## Li₂HgPbO₄ (space group No. 121)
TASK results
theoretical minimum direct band gap: 1.341 eV

## Ni₂AlSi (space group No. 225), lattice parameters set to Ru₂AlSi values
LDA results
net magnetic moment μ: 0.0 μ_B/atom

## Sn₃GeO₈ (space group No. 115), -1% (110) biaxial strain
G0W0+BSE results
RI at 589 nm (incl. excitons): 1.953

## I8BrCl3 (space group P1), -2.25% biaxial strain in the (100) plane
LDA results
theoretical bandgap: 1.3 eV

## VMoSi₂C₄ (space group No. 156)
PBEsol results
ΔEf: 0.1 eV/atom

## TiV₂Au (space group No. 216)
r2SCAN results
room-temperature resistivity: 52 μΩ·cm

## Al₂B₂N₂SbAs (space group No. 8)
PBEsol results
remark: without LO-TO splitting
highest Γ-point phonon frequency: 833 1/cm

## Sc₂Cu₃Ga (space group No. 166)
PBEsol results
ΔEf: -0.4 eV/atom

## BaLi₂AgZn (space group No. 107)
AM05 results
ΔEf: -0.1 eV/atom

## Nb6C2ON3 (space group Cm), -2.4% biaxial strain in the (001) plane
PBEsol+DMFT results
largest lasting magnetic moment of any d shell in the paramagnetic regime: 0.053 μB
instantaneous d-shell moment (maximum over sites): 1.637 μB
quasiparticle mass enhancement: 1.065

## Li₃BrICl (space group No. 9), +1.5% biaxial (100) strain at constant perpendicular cell length
evGW@r²SCAN results
theoretical bandgap: 7.6 eV

## MgZn2SSe2 (space group Cmc21)
HISS results
electron effective mass m*: 0.19 m_e

## SrLaAgSeTe₂ (space group No. 63)
PBEsol results
ΔEf: -1.4 eV/atom

## Ba₂SrCd₂ (space group No. 164)
PBEsol results
single-crystal elastic constant C33: 28.91 GPa
single-crystal elastic constant C44: 11.13 GPa
Drude plasma energy ħω_p averaged over directions: 2.911 eV
ħω_p,ab: 2.726 eV
ħω_p,c: 3.250 eV
bulk resistivity × MFP, directional mean: 20.11 10⁻¹⁶ Ω m²

## Al₂STe₂ (space group No. 109)
AM05 results
volume: 34 A^3/atom

## Ti₂Nb₄CN₅ (space group No. 156)
PBEsol results
density of states within about 0.4 eV of the Fermi energy: 0.464 states/eV per atom
spin polarisation in the vicinity of the Fermi level: 4.81 %
maximum atom-resolved spin moment: 0.259 μB